Calculated properties

(001)-oriented Pt2Mo-type Ni2Mo surface (Immm), 11.4 Å film / PBEsol / mean NN distance: 2.510 Å / vertical distance between the film's topmost and bottommost nuclei: 10.01 Å / minimum distance between any two atoms: 2.488 Å
Nb2CO (R-3m), (10-10) surface, 5.5 Å film / PBE / mean NN distance: 2.089 Å / vertical distance between the film's topmost and bottommost nuclei: 6.008 Å / minimum distance between any two atoms: 2.014 Å
(10-10)-oriented wurtzite GaAs surface, 6.9 Å film / LDA / mean NN distance: 2.395 Å / vertical distance between the film's topmost and bottommost nuclei: 5.115 Å / minimum distance between any two atoms: 2.360 Å
BiSbS2I2 (Pmc21), sheet, 2 layers / PBE+D3(BJ) / mean NN distance: 2.758 Å / thickness between the outermost atoms: 21.59 Å / mean interlayer distance: 10.10 Å
(111)-oriented L12 AlNi3 surface, 8.1 Å film / PBEsol / mean NN distance: 2.453 Å / vertical distance between the film's topmost and bottommost nuclei: 6.229 Å / minimum distance between any two atoms: 2.444 Å
(11-20)-oriented ZnCdSeTe surface (R3m), 6.5 Å film / r2SCAN / mean NN distance: 2.509 Å / vertical distance between the film's topmost and bottommost nuclei: 4.673 Å / minimum distance between any two atoms: 2.377 Å
(110)-oriented SnGeO4 surface (I41md), 9.4 Å film / PBE / mean NN distance: 1.911 Å / vertical distance between the film's topmost and bottommost nuclei: 9.107 Å / minimum distance between any two atoms: 1.824 Å
(001)-oriented TiSe surface (Pnma), 6.2 Å film / PBEsol / mean NN distance: 2.525 Å / vertical distance between the film's topmost and bottommost nuclei: 5.116 Å / minimum distance between any two atoms: 2.507 Å
TaNbP4 (Cm), (010) surface, 9.9 Å film / PBE / mean NN distance: 2.419 Å / vertical distance between the film's topmost and bottommost nuclei: 8.343 Å / minimum distance between any two atoms: 2.189 Å
(11-20)-oriented ZnCdLi2P2 surface (R3m), 4.2 Å film / PBE / mean NN distance: 2.445 Å / vertical distance between the film's topmost and bottommost nuclei: 2.458 Å / minimum distance between any two atoms: 2.338 Å
(001)-oriented rock-salt SiC surface (Fm-3m), 12.2 Å film / PBE / mean NN distance: 2.021 Å / vertical distance between the film's topmost and bottommost nuclei: 10.23 Å / minimum distance between any two atoms: 2.011 Å
Pt2GeSi, (100) film, about 7 Å thick (on the ordered crystal's own axes), with Ta for the outermost Ge / PBEsol / mean NN distance: 2.445 Å / thickness between the outermost atoms: 5.607 Å / distance from a substituent to the closest unsubstituted atom of the slab: 2.549 Å
(110)-oriented L10 PtNi surface, 11.5 Å film / PBE / mean NN distance: 2.609 Å / vertical distance between the film's topmost and bottommost nuclei: 9.556 Å / minimum distance between any two atoms: 2.577 Å
(010)-oriented SnGeTe2 surface (Cm), 6.4 Å film / PBEsol / mean NN distance: 2.753 Å / vertical distance between the film's topmost and bottommost nuclei: 4.275 Å / minimum distance between any two atoms: 2.566 Å
(11-20)-oriented Cu3Ag2Cl4Br surface (R3m), 5.9 Å film / PBE / mean NN distance: 2.325 Å / vertical distance between the film's topmost and bottommost nuclei: 5.235 Å / minimum distance between any two atoms: 2.159 Å
(11-20)-oriented L11 CuNi surface, 3.7 Å film / PBEsol / mean NN distance: 2.365 Å / vertical distance between the film's topmost and bottommost nuclei: 2.422 Å / minimum distance between any two atoms: 2.247 Å